1. amorphous InGaZnO4 (cooled at 3 K/ps), Ga atom (bonded to 5 O; 3.92 Å from the defect) (the higher in coupling of 2 such) at interstitial H (charge -1; as H on metal; nearest metals Ga at 1.7 Å, Zn at 1.9 Å, Ga at 2.4 Å, Ga at 2.6 Å and Ga at 3.2 Å): r2SCAN (remark: such values missed their lab check; a learned potential made the glass; usually not the lowest form at this charge) nuclear quadrupole coupling constant C_Q of ⁷¹Ga 7.6 MHz, quadrupolar asymmetry parameter ηQ 0.73